{"formula": "FeSc4Cl5", "sg": "P42/nnm", "xc": "DFT-r2SCAN", "ΔEf [eV/atom]": -1.75}
{"formula": "K4MgNp3O12", "sg": "Im-3m", "xc": "r2SCAN+U", "ΔEf [eV/atom]": -2.77}
{"formula": "C10H12F2O2S", "sg": "P21", "xc": "r2SCAN+rVV10", "ΔEf [eV/atom]": -0.36}
{"formula": "Li2MnCl6", "sg": "P21/c", "xc": "r2SCAN+U", "ΔEf [eV/atom]": -1.44}
{"formula": "CeAs2P3", "sg": "P21/m", "xc": "DFT-r2SCAN", "ΔEf [eV/atom]": -0.61}
{"formula": "Ba2Mg", "sg": "I4/mmm", "xc": "DFT-r2SCAN", "ΔEf [eV/atom]": -0.04}
{"formula": "Tl2Au2PuSe4", "sg": "C2/m", "xc": "r2SCAN+rVV10", "ΔEf [eV/atom]": -0.69}
{"formula": "Cs2LiCuCl4", "sg": "Fddd", "xc": "r2SCAN+rVV10", "ΔEf [eV/atom]": -1.86}
{"formula": "ordered Rb0.875Na0.125Ge", "sg": "Pa-3", "xc": "DFT-r2SCAN", "ΔEf [eV/atom]": -0.29}
{"formula": "BaPtInSn2", "sg": "Imm2", "xc": "DFT-r2SCAN", "ΔEf [eV/atom]": -0.73}
{"formula": "Ra2ThO4", "sg": "Pbam", "xc": "DFT-r2SCAN", "ΔEf [eV/atom]": -3.27}
{"formula": "ScIn3F6", "sg": "Fmmm", "xc": "DFT-r2SCAN", "ΔEf [eV/atom]": -2.69}
{"formula": "Au4Zn8Ga", "sg": "Pmm2", "xc": "DFT-r2SCAN", "ΔEf [eV/atom]": -0.09}
{"formula": "CuTa2O6", "sg": "Pmmm", "xc": "r2SCAN+U", "ΔEf [eV/atom]": -2.67}
{"formula": "NiSn2F6", "sg": "C2/c", "xc": "r2SCAN+U", "ΔEf [eV/atom]": -2.30}
{"formula": "C22H27Cl2NSn", "sg": "C2", "xc": "r2SCAN+rVV10", "ΔEf [eV/atom]": -0.09}
{"formula": "Mg2Cu5Zn", "sg": "P4/mmm", "xc": "DFT-r2SCAN", "ΔEf [eV/atom]": -0.05}
{"formula": "Sr3Zn2Al", "sg": "Pnma", "xc": "DFT-r2SCAN", "ΔEf [eV/atom]": -0.17}
{"formula": "In2I2Br", "sg": "P1", "xc": "r2SCAN+rVV10", "ΔEf [eV/atom]": -0.59}
{"formula": "Na2Ag2NiCl6", "sg": "C2/m", "xc": "r2SCAN+U+rVV10", "ΔEf [eV/atom]": -1.23}
{"formula": "Sr2Np2O7", "sg": "P21/m", "xc": "DFT-r2SCAN", "ΔEf [eV/atom]": -3.41}
{"formula": "KTlTeF6", "sg": "P-31c", "xc": "DFT-r2SCAN", "ΔEf [eV/atom]": -2.31}
{"formula": "Ca2AsBr", "sg": "C2/c", "xc": "r2SCAN+rVV10", "ΔEf [eV/atom]": -1.81}
{"formula": "AuSn2P", "sg": "R3m", "xc": "DFT-r2SCAN", "ΔEf [eV/atom]": 0.02}
{"formula": "Hg2PdNpO6", "sg": "C2/m", "xc": "r2SCAN+U", "ΔEf [eV/atom]": -1.43}
{"formula": "TlAc2US6", "sg": "R3", "xc": "r2SCAN+rVV10", "ΔEf [eV/atom]": -1.83}
{"formula": "LiTlMgF6", "sg": "P42nm", "xc": "DFT-r2SCAN", "ΔEf [eV/atom]": -2.87}
{"formula": "BaCa3Pt", "sg": "P-1", "xc": "r2SCAN+rVV10", "ΔEf [eV/atom]": -0.44}
{"formula": "Sr2AgCuF8", "sg": "P-1", "xc": "DFT-r2SCAN", "ΔEf [eV/atom]": -2.90}
{"formula": "Cs2SeI", "sg": "I4/mmm", "xc": "r2SCAN+rVV10", "ΔEf [eV/atom]": -1.44}
{"formula": "CuPdF4", "sg": "Pc", "xc": "DFT-r2SCAN", "ΔEf [eV/atom]": -1.60}
{"formula": "Ti4Co2Ga5", "sg": "P2/m", "xc": "DFT-r2SCAN", "ΔEf [eV/atom]": -0.45}